Computed values

Crystal & System & Functional & Remark & Result \\
\hline
surface reaction CH$_3$CHC(ads) → CH$_2$CHC(ads) + H(ads) on C49-TiSi$_2$(021) with Si termination (lattice parameters a < c < b) & - & harmonic transition-state theory on rev-vdW-DF2 & this method missed its lab check on barriers & log10 of the forward rate constant in s⁻¹ (200 °C) 4.3; log10 of the forward rate constant in s⁻¹ (300 °C) 5.8; log10 of the forward rate constant in s⁻¹ (400 °C) 6.8; log10 of the backward rate constant in s⁻¹ (300 °C, per site at unit coverages) 3.8 \\
gas-phase dissociative ionization e⁻ + AlHPh → AlH + Ph⁺ + 2 e⁻ & - & ωB97M-V//ωB97X-D3(BJ) & not checked against measurements & thermochemical threshold energy at 0 K 10.35 eV \\
Mo ad-cluster of 2 atoms on Mo(110) & most favorable lying-down configuration & r2SCAN+rVV10 & - & shortest Mo-Mo distance within the cluster 2.43 Å; shortest distance to a surface Mo atom 2.40 Å; net Bader charge on the cluster -0.20 e; net Hirshfeld spin moment on the cluster 0.0 μB; adhesion energy against the free cluster frozen in this shape (positive if bound) 8.19 eV \\
TaCl$_5$ on the Al-terminated (110) surface of Al$_3$Ta & - & r2SCAN+rVV10//rev-vdW-DF2 & the same calculation in rev-vdW-DF2 missed its lab check on binding energies & harmonic free energy of adsorption at 10 Pa (200 °C) -1.20 eV; harmonic free energy of adsorption at 10 Pa (300 °C) -0.93 eV; harmonic free energy of adsorption at 10 Pa (400 °C) -0.66 eV \\